Calculated properties

Within r2SCAN+rVV10, an O atom (in C3H9OSi; bonded to Si, and to Zr of the surface) of reacted SiMe3(OH) (split into C3H9OSi (on Zr) and H (on O)) on bare monoclinic-phase ZrO$_2$ ($\bar{1}$11) substrate (adsorption density 0.75 nm⁻²) (remark: other products may be lower) is found to have an O-Si bond distance of 1.64 angstrom, an adsorbate–surface O–Zr bond length of 2.00 angstrom and a Δz above the uppermost heavy atom of the adsorbate-free surface of 0.7 angstrom. Within r2SCAN+rVV10, a surface O atom (bonded to Si, and to Ga of the adsorbate; 0.3 Å below the adsorbate-free surface's top heavy atom) beside the adsorbed product of the step O-Ga(NMe2)2* + H → O-Ga(NMe2)* + HNMe2 (earlier: Ga(NMe2)3 monomer binds at O-H and loses NMe2 as HNMe2) on low-cristobalite SiO$_2$ (101) facet terminated by single silanols at 4.9/nm² (adsorption density 0.61 nm⁻²) (remark: the product may have lower forms) is found to have an O-Si bond distance of 1.59 angstrom and an O(surface)-Ga(adsorbate) bond distance of 1.82 angstrom.